Simulation summary

crystal, system, method, remark, BE(Ge 3d5/2) relative to E_vac of the surface prior to adsorption (single-line experimental calibration) [eV], Ge 3d5/2 chemical shift referenced to the substrate's own Ge 3d5/2 line [eV]
"bare Ge(100), with buckled dimers (p(2×2))", "surface Ge atom (bonded to 3 Ge, and to Se of the adsorbate; 0.4 Å below the adsorbate-free surface's top heavy atom) beside reacted H2Se (split into HSe (on Ge) and H (on Ge)), coverage 0.78 per nm²", PBEsol ΔSCF on r2SCAN+rVV10 geometries, "its lab check passed, but had no case like this; a 3p hole stands in for the 3d one; other products may be lower", 33.80, -0.02